First-principles data

DFT-PBEsol run on PtTe (platinum telluride) in R-3m, rhombohedral, point defect Te_Pt (q = 0), biaxially strained by +1% in the (0001) plane, cell of 28 atoms finished: mean outward relaxation of the nearest neighbours around the defect = 0.219 Å, maximum host-atom displacement = 0.388 Å
DFT-PBE run on B20 RuGe in P213, (001) surface, 9.7 Å film (remark: doubtful: it includes the strain energy of another functional's geometry) finished: surface formation energy = 1.56 J/m2